Crystal & Symmetry & Theory & Result \\
\hline
ZnV$_3$O$_8$ & C2/m, no. 12 & r2SCAN+U & crystallographic density D$_x$ 3.89 g/cc; E$_{hull}$ (compound itself excluded from the hull) 2 meV atom⁻¹ \\
InMo$_3$Te$_3$ & P6$_3$/m, no. 176 & r²SCAN & crystallographic density D$_x$ 7.10 g/cc; E$_{hull}$ (compound itself excluded from the hull) -4 meV atom⁻¹; cohesive energy E$_c$ 4.02 eV per atom \\